Calculations on Mo2W5 (R-3m) with PET-MAD-S 1.6 (machine-learned potential) (remark: without LO-TO splitting) yield a top optical phonon of 211 cm⁻¹. With r²SCAN, we obtain for HfAuAl (F-43m) (remark: without LO-TO splitting) a top optical phonon of 259 cm⁻¹. Calculations on MgYPt2Si2 (P-3m1) with PBEsol (remark: without LO-TO splitting) yield a top optical phonon of 350 cm⁻¹. With PBEsol, we obtain for cubic perovskite CsHgCl3 (remark: without LO-TO splitting) a top optical phonon of 222 cm⁻¹. Calculations on ZrPt2S6 (C2/m) with rVV10 (remark: without LO-TO splitting) yield a top optical phonon of 327 cm⁻¹. With SevenNet-0 (machine-learned potential), we obtain for scandium niobate (Pnc2) (remark: without LO-TO splitting) a top optical phonon of 795 cm⁻¹. Calculations on CaPdRhP2 (I-4m2) with PET-OMat-S (machine-learned potential) (remark: without LO-TO splitting) yield a top optical phonon of 412 cm⁻¹. With r²SCAN, we obtain for RuPt2Al4 (R-3m) (-1% [0001] uniaxial strain) (remark: without LO-TO splitting) a top optical phonon of 373 cm⁻¹. With PBEsol, we obtain for RhIr2Al3 (P4/mmm) (remark: without LO-TO splitting) a top optical phonon of 428 cm⁻¹. With HSE06, we obtain for TaIr (P4/mmm) (+1.5% uniaxial strain along [100]) (remark: without LO-TO splitting) a top optical phonon of 175 cm⁻¹. Calculations on CsZn4BiAs2 (P4/mmm) (+2% [001] uniaxial strain) with LDA (remark: without LO-TO splitting) yield a top optical phonon of 217 cm⁻¹. Calculations on Cu2In (C2/c) (+2.4% biaxial strain in the (010) plane, other dimensions held) with PBEsol (remark: without LO-TO splitting) yield a top optical phonon of 187 cm⁻¹.